Q: What does PET-OMat-S (machine-learned potential) give for MgC2 (P42/mnm) (+1% biaxial strain in the (001) plane)?
A: The volume is 13.1 Å³ per atom.

As measured, MgO (Fm-3m) at ambient pressure has a band gap of 7.8 eV (direct).
Task: estimate the LDA result for h-MgO (P6_3/mmc, No. 194) (at 2 GPa).
Answer: calculated band gap 3.43 eV

Task: estimate the r2SCAN result for ordered CsNa0.5Li0.5Se (P-4m2, No. 115).
Answer: static dielectric constant 10.2

Task: estimate the HSE06 result for Zr3Ru2NbN6 (P3m1).
Answer: calculated band gap 0.00 eV

Task: estimate the LDA result for In2Bi2Se5 (P-3m1, No. 164) (remark: doubtful: it includes the strain energy of another functional's geometry).
Answer: formation energy -0.38 eV per atom

Q: What does r2SCAN+SOC give for ordered In0.75Ga0.25As0.75Sb0.25 (R3m, No. 160)?
A: The calculated band gap is 0.00 eV.

Q: What does r2SCAN+SOC give for ordered Mg0.25Hg0.5Zn0.25Se (R3m, No. 160)?
A: The volume is 26.8 Å³ per atom.

Q: What does r2SCAN+SOC give for Mo5Al (Cmmm, No. 65) (on the lattice of Nb5Al)?
A: The density of states within about 0.2 eV of the Fermi level is 0.953 states/eV per atom.

Q: What does PBEsol give for Sr3SeTe2 (Immm)?
A: The volume is 33.9 Å³ per atom.

Task: estimate the r2SCAN+D4 result for TeS2 (C2) (+1.2% biaxial strain in the (100) plane).
Answer: volume 27.7 Å³ per atom

Q: What does BEEF-vdW give for NbAgNi4 (F-43m)?
A: The volume is 13.0 Å³ per atom.

Task: estimate the r2SCAN result for Zr2TaC2 (C2/c, No. 15).
Answer: density 8.701 g/cm³, mean distance to the nearest neighbour 2.211 Å, lattice constant a 5.590 Å, lattice constant b 9.954 Å, lattice constant c 5.580 Å and β of the conventional cell 107.7 °

Task: estimate the PBEsol result for Sc2AsO (R-3m, No. 166) (remark: without LO-TO splitting).
Answer: highest zone-center phonon 346 cm⁻¹

Q: What does HSE06 give for ScMgAu2 (P4/mmm)?
A: The volume is 18.8 Å³ per atom.

Task: estimate the HSE06 result for SrYB2O6 (R-3, No. 148).
Answer: calculated band gap 0.00 eV

Task: estimate the PBEsol result for Sc2FeRu (P4/mmm, No. 123) (remark: doubtful: the cell and its end members may not have kept one structure).
Answer: energy of mixing from ScFe and ScRu in the Pm-3m structure -0.003 meV/atom